First-principles data

| Formula | Case | Method | Remark | Ga 1s binding energy shift without final-state effects, relative to the Ga average in the defect-free film [eV] | Change in the atom's initial-state Ga 1s binding energy on introducing the defect [eV] |
|---|---|---|---|---|---|
| amorphous oxide of In and Ga in the atomic ratio 1:1 | Ga atom (with a share of the trapped electrons; neighbours O at 1.91, 1.93 and 1.98 Å; nearest metal Ga at 2.45 Å; 2.26 Å from the defect) at an O vacancy holding one H (charge -1; as H on metal; the missing O was bonded to 2 In and 2 Ga; nearest metals Ga at 2.3 Å, In at 2.3 Å, Ga at 2.5 Å, In at 2.7 Å and Ga at 2.8 Å) | r2SCAN meta-GGA | not checked against measurements; a learned potential made the glass; it may ionize in a larger cell; metals trap two of the electrons, and in HSE06 such forms are almost never as stable as charge +1; without the cell's charged background, about 0.2 eV higher per unit of positive charge; with the core hole its sign may differ | -0.48 | -0.35 |